First-principles data

LiPrPb6 (space group Fm-3m) by r2SCAN meta-GGA → theoretical density 9.92 g/cm^3, formation energy ΔEcp relative to the most competing phases 14 meV atom⁻¹, total DOS at the Fermi energy 0.43 per eV per atom